First-principles data

With PBE+D3(BJ), we obtain for CaZnO2 (P-4m2) an effective mass of electrons of 0.33 m_e.
With PBEsol, we obtain for SrLa2FeO6 (R-3) a total magnetic moment per atom of 0.20 μ_B/atom.
With vdW-DF-cx, we obtain for SnSi2O6 (C2) (ε_biax = -1.6% in the (001) plane) an effective mass of electrons of 0.58 m_e.
With PBEsol, we obtain for AgLaO2 (R-3m) (+1% strain applied along the [0001] axis) a strain energy per atom of 0.846 meV per atom and a uniaxial stress σ (positive in tension) of 1.486 GPa.
With PBEsol, we obtain for MnCoNa2O4 (I-4m2) a ρ_calc of 4.809 g/cc, a mean nearest-neighbour (NN) spacing of 1.936 Å, a unit-cell parameter a of 4.244 Å, a cell parameter along the c axis of 8.583 Å and a mean Na-site bond distance (CN = 6) of 2.235 Å.
Calculations on GaAlPSb (Pmm2) with r2SCAN yield a directionally averaged hole effective mass (harmonic mean) of 0.195 m_e, an arithmetic mean of the Voigt and Reuss shear moduli of 41.78 GPa, a VRH-averaged elastic modulus E of 104.1 GPa, a Voigt-Reuss-Hill Poisson ratio ν_VRH of 0.246 and an empirically predicted hardness H_V of 6.308 GPa.
Calculations on GeSb2S4 (R-3m) (ε_biax = -0.5% in the (0001) plane) with rVV10 yield an electronic density of states near the Fermi level (within about 0.2 eV) of 0.416 states/eV per atom, a strain energy per atom of 0.422 meV per atom and a mean in-plane stress σ_∥ (positive = tensile) of -0.572 GPa.
Calculations on MgZnSi2O6 (R3) with PBE yield an effective mass of electrons of 0.37 m_e.
Calculations on Sb3AsSe3 (R3m) (+2.4% uniaxial strain along [1-100]) with PBE+D3(BJ) (remark: doubtful) yield a directionally averaged hole effective mass (harmonic mean) of 0.775 m_e.
Calculations on SnCd7 (P4/mmm) with MACE-MPA-0 (machine-learned potential) (remark: without LO-TO splitting) yield a highest-frequency Γ mode without LO–TO splitting of 107 cm-1.
With PET-OMat-S (machine-learned potential), we obtain for VInLi4O6 (Cm) a min. optical phonon freq. at Γ (imag. as negative) of 113.2 cm-1.
With PBEsol, we obtain for K2NiF4-type Ca2SiO4 ((110)-plane biaxial strain: +2%, cell clamped out of plane) a low-frequency dielectric constant of 18.4.
Calculations on Zn2HgTe3 (P63mc) with PBE+D3(BJ) yield a ΔE_f of -0.26 eV/atom.
Calculations on Sn7Si5 (P3m1) (ε_biax = -1% in the (0001) plane) with GFN1-xTB (tight binding) yield a strain energy per atom of 1.584 meV per atom and a mean in-plane stress σ_∥ (positive = tensile) of -0.764 GPa.
Calculations on Mg4S3Te (Pm) (+2.25% strain applied along the [010] axis) with PET-MAD-S 1.6 (machine-learned potential) yield a strain energy per atom of 1.963 meV per atom and a uniaxial stress σ (positive in tension) of 1.093 GPa.
Calculations on ScYSi2O7 (C2) (ε_biax = -0.8% in the (100) plane) with PET-OMAD-S (machine-learned potential) yield a strain energy per atom of 0.891 meV per atom and a mean in-plane stress σ_∥ (positive = tensile) of -1.496 GPa.